Simulation summary

Ca2Cu3Ga2 (space group No. 12), substitutional Zn on the Ga site, 1 in 8 by PBEsol -> density of states N(E) averaged over approximately E_F ± 0.4 eV 0.481 states/eV per atom
NbOBrI2 (space group No. 12), neutral Br vacancy defect, 30-atom cell by HSE06 (remark: doubtful) -> calculated widest band gap in the vicinity of the Fermi level 0.992 eV